Zn$_2$InNO$_2$ in Cmc2$_1$, orthorhombic by DFT-HSE06 => average volume per atom 13.1 A^3/atom
B3GaSb4 in P3m1 by DFT-PBEsol => electronic DOS in a window of about ±0.2 eV centered on the Fermi energy 0.154 states/eV per atom
PbMg$_4$Se$_5$ in Imm2, orthorhombic by DFT-HSE06 => calculated minimum vertical band gap 2.442 eV
SrBeAsH in P3m1, trigonal by DFT-PBEsol => hole effective mass (harmonic mean over directions) 0.749 m_e, modulus of rigidity (Hill average) 52.39 GPa, polycrystalline Young's modulus (Hill) 123.3 GPa, second-order elastic constant C$_{11}$ 155.0 GPa, second-order elastic constant C$_{12}$ 31.92 GPa
ScIrAg6 in Fm-3m by PET-MAD-S 1.6 (machine-learned potential) => average volume per atom 17.0 A^3/atom
Ag$_4$In in I4/m, tetragonal by PET-OMAD-S (machine-learned potential) => second-order elastic constant C$_{44}$ 37.97 GPa, Hill-averaged Poisson ratio 0.369, v$_L$ (polycrystal) 3.562 km s⁻¹, polycrystalline transverse sound velocity 1.623 km s⁻¹, θ$_D$ from the mean sound velocity 209.8 K
GaAlNP in R3m, at 2 GPa by DFT-r2SCAN => ΔV/V -1.682 %
CdHg$_2$SSe$_2$ in Cmc2$_1$, orthorhombic by Stillinger-Weber (force field) => lowest q = 0 optical phonon frequency ν$_{opt}$ (minus sign if imaginary) 54.99 cm^-1
BaPtAlSn$_2$ in Imm2, orthorhombic, on the lattice of BaPtInSn2 by DFT-r2SCAN => lowest q = 0 optical phonon frequency ν$_{opt}$ (minus sign if imaginary) 49.80 cm^-1
AuPd$_5$As in P4/mmm, tetragonal by DFT-HSE06 => calculated energy band gap 0.00 eV
cubic BaSi$_2$, +2% biaxial strain in the (111) plane by DFT-r2SCAN => calculated energy band gap 0.19 eV [observed: unstrained BaSi2 (orthorhombic, BaSi2 type, Pnma): band gap = 1.3 eV (300 K, indirect; one of two listed values)]
HfMoZn4 in F-43m by DFT-PBEsol => electronic DOS in a window of about ±0.2 eV centered on the Fermi energy 0.473 states/eV per atom, modulus of rigidity (Hill average) 91.83 GPa, polycrystalline Young's modulus (Hill) 230.2 GPa, second-order elastic constant C$_{11}$ 278.9 GPa, second-order elastic constant C$_{12}$ 93.98 GPa, second-order elastic constant C$_{44}$ 91.40 GPa
Zn$_4$SeTe$_3$ in Pmm2, orthorhombic by DFT-PBEsol => lowest q = 0 optical phonon frequency ν$_{opt}$ (minus sign if imaginary) 48.71 cm^-1
BaCuGe3 in I4mm by rev-vdW-DF2 => second-order elastic constant C$_{33}$ 94.88 GPa, second-order elastic constant C$_{44}$ 39.05 GPa, Hill-averaged Poisson ratio 0.280, v$_L$ (polycrystal) 3.906 km s⁻¹, polycrystalline transverse sound velocity 2.159 km s⁻¹, θ$_D$ from the mean sound velocity 254.4 K
Mg$_4$SSe$_2$Te in R3m, rhombohedral by DFT-PBEsol => θ$_D$ from the mean sound velocity 237.5 K
Ga4TeSeS2 in Cm by PBEsol+D3(BJ) (remark: doubtful: it includes the strain energy of another functional's geometry) => mixing energy relative to Ga$_2$SeS and Ga$_2$TeS in the C2/m structure 8.698 meV/atom
Sr$_3$Ca$_3$Ga$_4$As$_8$ in C2, monoclinic by PBEsol+D3 => average volume per atom 24.6 A^3/atom
BaMg2S3 in P-3m1 by DFT-r2SCAN => lowest q = 0 optical phonon frequency ν$_{opt}$ (minus sign if imaginary) 85.21 cm^-1, average lattice thermal conductivity at 300 K 1.877 W m⁻¹ K⁻¹, κ$_L$ perpendicular to c at 300 K 1.913 W m⁻¹ K⁻¹, c-axis lattice thermal conductivity at 300 K 1.806 W m⁻¹ K⁻¹, direction-averaged lattice contribution to the thermal conductivity at 300 K with every element isotopically pure 1.887 W m⁻¹ K⁻¹
In$_2$Sc$_3$P$_3$N$_2$ in C2/m, monoclinic by PET-OMAD-S (machine-learned potential) (remark: doubtful: the cell and its end members may not have kept one structure) => mixing energy relative to In$_2$Sc$_3$N$_5$ and In$_2$Sc$_3$P$_5$ in the C2/m structure 162.4 meV/atom
Zn$_5$S$_3$SeTe in R3m, rhombohedral by optPBE-vdW (remark: doubtful: the gap is so narrow that the bands may be inverted) => CBM effective mass 0.12 m_e
MgHg2Zn2Se5 in I-4m2 by r2SCAN+rVV10 => CBM effective mass 0.09 m_e
MgBeSn$_2$As$_4$ in I$\bar{4}$, tetragonal by DFT-r2SCAN => formation enthalpy -0.32 eV/atom
SrS$_3$ in P$\bar{4}$2$_1$m, tetragonal by GW (G₀W₀@HSE06) => calculated energy band gap 3.37 eV
HfZrTiS6 in P3m1, +1.5% uniaxial strain along [11-20] by HSE06+D3(BJ) => calculated minimum vertical band gap 0.998 eV, strain energy 2.053 meV/atom, σ (uniaxial, tension positive) 2.145 GPa
ZrRu$_2$Sn in Fm$\bar{3}$m, cubic, +1% biaxial strain in the (001) plane by HISS (remark: doubtful) => calculated minimum vertical band gap 0.778 eV
Ta$_2$VC in P6$_3$/mmc, hexagonal by SevenNet-0 (machine-learned potential) (remark: without LO-TO splitting) => highest phonon wavenumber at q = 0 (without LO–TO splitting) 636 cm^-1
GaAl6P4As3 in R3m, +1% biaxial strain in the (11-20) plane by DFT-r2SCAN => lowest q = 0 optical phonon frequency ν$_{opt}$ (minus sign if imaginary) 47.45 cm^-1
Mn4HgSeTe4 in I-4 by MACE-MPA-0 (machine-learned potential) (remark: not the ground state) => formation enthalpy -0.22 eV/atom
InB3As2SbP in Pm by DFT-r2SCAN => average volume per atom 18.9 A^3/atom
Fe$_6$Ir$_2$RhAu$_3$ in C2/m, monoclinic by DFT-HSE06 => formation enthalpy -0.18 eV/atom
Na$_2$CaPbBr$_6$ in R3, rhombohedral by PET-OMAD-S (machine-learned potential) => lowest q = 0 optical phonon frequency ν$_{opt}$ (minus sign if imaginary) 43.15 cm^-1
Mg6CuGa in I4/mmm by HSEsol => electronic DOS in a window of about ±0.2 eV centered on the Fermi energy 0.306 states/eV per atom